DFT results

Formula  Space group  Method  Remark  Energy relative to the composition-weighted average of NaPoSeS and LiPoSeS in their I4̄m2 forms [meV per atom]
ordered Na₀.₇₅Li₀.₂₅PoSeS  C222  AM05  doubtful: it includes the strain energy of another functional's geometry  2.406